formula & space group & case & functional & formation energy [eV] \\
\hline
Pd & Fm-3m & neutral Pd interstitial, 27-atom cell, from the pure elements & MACE-MPA-0 (machine-learned potential) & 5.54 \\